First-principles data

tetragonal V₂CuSi in P4/mmm was studied in HISS, where its calculated band-gap energy equals 0.00 eV. α-ThSi2-type LaGe2 in I41/amd (+0.5% uniaxial strain along [001]) was studied in PET-MAD-S 1.6 (machine-learned potential) (remark: without LO-TO splitting), where its highest Γ-point phonon frequency equals 200 cm^-1. Within PET-OMat-S (machine-learned potential), Ti6HfNb2In3 in Cmmm is found to have a ΔH_f of -0.12 eV per atom. SrIrNiZn in R3m was studied in MACE-MPA-0 (machine-learned potential), where its arithmetic mean of the Voigt and Reuss shear moduli equals 28.79 GPa, its Young's modulus (Voigt–Reuss–Hill average) equals 75.96 GPa, its elastic stiffness c11 equals 178.9 GPa, its elastic stiffness c12 equals 77.15 GPa, its elastic stiffness c13 equals 20.43 GPa and its elastic stiffness c33 equals 92.76 GPa. monoclinic HfMo₂Se₅Te in Cm was studied in LDA, where its average DOS within approximately ±0.2 eV of the Fermi level equals 0.302 states/eV per atom. rhombohedral ordered Cs₁.₅KLi₀.₅Sb in R3̄m was studied in PBEsol (remark: doubtful), where its static dielectric constant κ equals 15.1. Within r2SCAN+SOC, orthorhombic TiRu₂AgAl₂ in Cmmm is found to have a volume per atom of 14.3 A^3/atom. CuAl2AsSe2 in I-4m2 was studied in LDA, where its average electron effective mass equals 0.16 m0. Within PBEsol, rhombohedral Lu₂SbTe in R3m (in the unit cell of Y₂SbTe) is found to have an average DOS within approximately ±0.2 eV of the Fermi level of 0.588 states/eV per atom, a mean carrier speed at the Fermi energy of 3.622 10⁵ m/s, a polarization-averaged intraband plasma energy of 2.905 eV, a free-carrier plasma energy in the ab plane of 3.348 eV, an intraband plasma frequency ω_p (E ∥ c) of 1.704 eV and a directionally averaged resistivity–mean free path product of 23.12 10⁻¹⁶ Ω m². Ta2GaC MAX phase in P63/mmc (+2.4% uniaxial strain along [1-100]) was studied in PBEsol, where its calculated band-gap energy equals 0.00 eV. Ag2AcScSe4 in P2/m was studied in r2SCAN+SOC, where its average electron effective mass equals 0.64 m0. monoclinic B₄As₃P in Cm was studied in PET-OMAD-S (machine-learned potential), where its highest Gamma-point phonon wavenumber of the calculated cell equals 729.3 cm^-1 and its ΔE_mix vs. P63mc BAs and P63mc BP equals 11.64 meV/atom. HfCuGa in P-6m2 was studied in r2SCAN, where its ΔH_f equals -0.45 eV per atom. Within EAM (force field), tetragonal MoAu₂Cu in P4/mmm is found to have an arithmetic mean of the Voigt and Reuss shear moduli of 33.68 GPa, a Young's modulus (Voigt–Reuss–Hill average) of 93.74 GPa, an elastic stiffness c11 of 205.7 GPa, an elastic stiffness c12 of 97.25 GPa, an elastic stiffness c13 of 132.8 GPa and an elastic stiffness c33 of 162.0 GPa. tetragonal ordered Ti₀.₅Hf₀.₅ in P4/mmm was studied in MACE-MPA-0 (machine-learned potential), where its ΔH_f equals 0.12 eV per atom. Sn6S5Se in P-3m1 (on the lattice of Pb6S5Se) was studied in MACE-MPA-0 (machine-learned potential) (remark: without LO-TO splitting), where its highest Γ-point phonon frequency equals 225 cm^-1.